Crystal	Space group	System	Method	Remark	Surface energy per unit area [J m⁻²]
sphalerite-type CdSe	-	(110) slab, 17.2 Å thick film	SevenNet-l3i5 (machine-learned potential)	-	0.27
TaSiAs	P4/nmm, tetragonal	(100) slab, 7.0 Å thick film	PET-OMAD-S (machine-learned potential)	-	2.07
tetragonal GeS2	I-42d, tetragonal	(110) slab, 9.8 Å thick film	rev-vdW-DF2	doubtful: it includes the strain energy of another functional's geometry	0.70
ordered InP0.8As0.2	Imm2, orthorhombic	(100) slab, 8.5 Å thick film	MACE-MPA-0 (machine-learned potential)	-	0.53